First-principles data

According to r2SCAN+rVV10, Ir(100) + 20.4 O/nm² (adsorbed on the bare surface) (1.18 nm² slab cell) (remark: a rebuilt layer, which a real surface needn't reach; from a provisional projection; r2SCAN+rVV10's magnetism here may be an artefact; this coverage is unstable against its neighbours, or a lower structure was missed) has an initial-state average ICOHP of the back bonds to Ir left unbroken, for surface Ir that gains 1 added O neighbors of -1.46 eV and a final-state average ICOHP of the unbroken back bonds to Ir of surface Ir atoms having 1 added O neighbors of -1.49 eV.